First-principles data

* Cu4CdZnSn2S8 (P-42m), (110) facet: DFT (r2SCAN) (remark: may be polar) surface energy σ 0.5 J m-2
* ordered Mg0.8Zn0.2Se (P2_1), (100) facet: DFT (r2SCAN) surface energy σ 0.5 J m-2
* Pd3P (Pnma), (010) facet: DFT (r2SCAN) surface energy σ 1.3 J m-2
* Zn8GeSi7Sb16 (I-4), (114) facet: DFT (r2SCAN) (remark: may be polar) surface energy σ 0.6 J m-2